compound  space group  case  method  density of states within about 0.4 eV of the Fermi level [states/eV per atom]
Ti4Nb2CN5  P-3m1  on the lattice of Hf4Nb2CN5  MS2  0.403